Computed values

TlGaSb2 (P4/mmm, no. 123), on the lattice of TlGaBi2 by rev-vdW-DF2 (remark: doubtful: the k-mesh, or the interpolation on it, may be too coarse) => DOS near EF (about ±0.2 eV) 0.436 states/eV per atom, ⟨vF⟩ 6.670 10⁵ m/s
Ag2CuAl2 (R3m, no. 160) by DFT (PBEsol) => DOS near EF (about ±0.2 eV) 0.233 states/eV per atom, direction-averaged ωp 7.221 eV, bare in-plane plasma frequency ωp,ab 7.074 eV, intraband plasma frequency ωp (E ∥ c) 7.507 eV, orientation-averaged ρλ product 10.38 10⁻¹⁶ Ω m², ρ0λ within the basal plane 10.35 10⁻¹⁶ Ω m²
VN (P63/mmc), on the lattice of MoN by DFT (PBEsol) => DOS near EF (about ±0.2 eV) 0.426 states/eV per atom
ReSSe (P63mc) by DFT (LDA) => DOS near EF (about ±0.2 eV) 0.720 states/eV per atom
Hf3TiC4 (Pmmm, no. 47), +2% biaxial strain in the (001) plane, other dimensions held by DFT (PBEsol) => DOS near EF (about ±0.2 eV) 0.149 states/eV per atom, strain-induced change in total energy 17.48 meV atom⁻¹, mean in-plane stress σ∥ (positive = tensile) 11.57 GPa
LiGaTe2 (R3m) by revPBE+D3(BJ) (remark: doubtful) => DOS near EF (about ±0.2 eV) 0.027 states/eV per atom
ZrSnSe3Te, sheet, +3% biaxial strain in its plane by DFT (PBE) => DOS near EF (about ±0.2 eV) 0.186 states/eV per atom
VPtSi (F-43m, no. 216), on the lattice of VNiSi by DFT (PBEsol) => DOS near EF (about ±0.2 eV) 0.712 states/eV per atom, ⟨vF⟩ 2.304 10⁵ m/s, spin polarisation near the Fermi level 44.36 %, maximum atom-resolved spin moment 0.771 Bohr magnetons
Fe6PtGa (P4/mmm, no. 123) by DFT (PBE) => DOS near EF (about ±0.2 eV) 0.868 states/eV per atom, spin polarisation near the Fermi level -42.35 %, maximum atom-resolved spin moment 2.561 Bohr magnetons
Zr2Ti2NbN5 (C2/m, no. 12), -3% biaxial strain in the (001) plane by rev-vdW-DF2 => DOS near EF (about ±0.2 eV) 0.380 states/eV per atom, strain-induced change in total energy 33.83 meV atom⁻¹, mean in-plane stress σ∥ (positive = tensile) -17.38 GPa
Hf3N2 (R3m, no. 160) by r2SCAN+rVV10 => DOS near EF (about ±0.2 eV) 0.518 states/eV per atom
PbTaTe3 (P63/mmc, no. 194), at 2 GPa by WC => DOS near EF (about ±0.2 eV) 0.543 states/eV per atom
ZnCdAsCl (P-6m2, no. 187) by DFT (PBE) => DOS near EF (about ±0.2 eV) 0.238 states/eV per atom, ⟨vF⟩ 4.075 10⁵ m/s
LaFe2Ge2 (I4/mmm, no. 139), on the lattice of LaFe2Si2 by DFT (PBEsol) => DOS near EF (about ±0.2 eV) 0.814 states/eV per atom
Ge3Si2C3 (Pm, no. 6), +1.6% biaxial strain in the (100) plane by DFT (PBEsol) => DOS near EF (about ±0.2 eV) 0.051 states/eV per atom, strain-induced change in total energy 4.655 meV atom⁻¹, mean in-plane stress σ∥ (positive = tensile) 3.681 GPa
PtCoNi2Ge2Si2 (Pm, no. 6) by DFT (LDA) => DOS near EF (about ±0.2 eV) 0.297 states/eV per atom
La2Ag4ZnPb (R-3m, no. 166), on the lattice of La2Ag4ZnGa by DFT (PBE) => DOS near EF (about ±0.2 eV) 0.457 states/eV per atom
TaMoSTe3 (P3m1) by DFT (LDA) => DOS near EF (about ±0.2 eV) 0.597 states/eV per atom
PtPdNi2 (C2/m) by WC => DOS near EF (about ±0.2 eV) 1.470 states/eV per atom, ⟨vF⟩ 2.619 10⁵ m/s, spin polarisation near the Fermi level -70.03 %, maximum atom-resolved spin moment 0.827 Bohr magnetons
CuCo7 (P4/mmm, no. 123), -1% biaxial strain in the (001) plane by DFT (PBEsol) => DOS near EF (about ±0.2 eV) 1.131 states/eV per atom, spin polarisation near the Fermi level -72.23 %, maximum atom-resolved spin moment 1.640 Bohr magnetons
TaWC2 (P-6m2) by DFT (PBEsol) => DOS near EF (about ±0.2 eV) 0.380 states/eV per atom, ⟨vF⟩ 6.571 10⁵ m/s
SrHg2Si2 (Imm2, no. 44), -1.2% biaxial strain in the (001) plane by DFT (PBEsol) => DOS near EF (about ±0.2 eV) 0.288 states/eV per atom
HfTi2VSi4 (Pmm2, no. 25), at 8 GPa by TPSS => DOS near EF (about ±0.2 eV) 0.524 states/eV per atom
NbWS4, sheet by DFT (LDA) => DOS near EF (about ±0.2 eV) 0.463 states/eV per atom
SnGe (R3m, no. 160), +1% biaxial strain in the (0001) plane by RPBE => DOS near EF (about ±0.2 eV) 0.156 states/eV per atom
LiCaGa (P-6m2, no. 187), -2.4% biaxial strain in the (0001) plane by LDA (VWN) (remark: doubtful) => DOS near EF (about ±0.2 eV) 0.960 states/eV per atom
Zr3CN (R3c) by LDA (VWN) => DOS near EF (about ±0.2 eV) 0.746 states/eV per atom
TaS2, 2D form, +0.75% biaxial strain in its plane by PBEsol+SOC => DOS near EF (about ±0.2 eV) 0.516 states/eV per atom
B1-MoN (Fm-3m, no. 225) by DFT (PBEsol) => DOS near EF (about ±0.2 eV) 0.808 states/eV per atom, ⟨vF⟩ 6.282 10⁵ m/s, energy per atom referenced to the P63mc structure 402.2 meV atom⁻¹
Ni5Ga3 (Cmmm, no. 65), +1% uniaxial strain along [100] by DFT (PBE) => DOS near EF (about ±0.2 eV) 0.486 states/eV per atom, strain-induced change in total energy 0.231 meV atom⁻¹, tension-positive uniaxial stress 0.906 GPa
NbTaSeTe3 (P3m1, no. 156) by DFT (r2SCAN) => DOS near EF (about ±0.2 eV) 0.938 states/eV per atom
Ag3Cu2NiSn2 (Pmm2), -1.5% biaxial strain in the (001) plane by DFT (PBEsol) => DOS near EF (about ±0.2 eV) 0.335 states/eV per atom, strain-induced change in total energy 3.336 meV atom⁻¹, mean in-plane stress σ∥ (positive = tensile) -2.114 GPa